Calculated properties

- Ru<sub>2</sub>HfSi (space group Cmcm), 99Ru Mössbauer effect: r2SCAN meta-GGA Ru IS vs. Ru metal -0.27 mm/s, eQV_zz(Ru) -0.68 mm/s, zz component of the Ru electric-field-gradient tensor in its principal axis system -8.73 ×10²¹ V/m², quadrupole asymmetry parameter for ruthenium 0.67
- MnGe<sub>2</sub>Te<sub>4</sub> (space group R-3m): r²SCAN+rVV10 fractional change in magnetic moment per fractional change in volume 0.25, hydrostatic bulk modulus 32.8 GPa
- Ca3Cu2Zn2As4 (space group P-3m1): r2SCAN meta-GGA magnitude of the Zn quadrupole coupling constant 2.73 MHz, max. NQR freq. (Zn) 0.818 MHz
- KPd<sub>2</sub>Te<sub>3</sub> (space group R-3m): r²SCAN+rVV10 avg. Bader vol. (K) 22.4 Å3, avg. Bader vol. (Pd) 21.3 Å3, avg. Bader vol. (Te) 36.7 Å3
- Mg<sub>3</sub>CoPt<sub>12</sub> (space group P4/mmm): r2SCAN meta-GGA volume per atom 15.0 Å³ per atom
- La2MgAl2 (space group P4/mbm): r2SCAN meta-GGA heat of formation -0.32 eV per atom
- HfZr<sub>2</sub>Se<sub>6</sub> (space group P-31m): HSE06 hybrid DFT theoretical direct gap E<sub>g</sub>^dir 1.87 eV, theoretical fundamental gap including spin–orbit effects 0.86 eV, theoretical lowest direct energy gap with spin–orbit effects 1.74 eV
- K<sub>6</sub>MgS<sub>4</sub> (space group P6<sub>3</sub>mc): r²SCAN+rVV10 energy separation ΔE to the next valence band 0.00 eV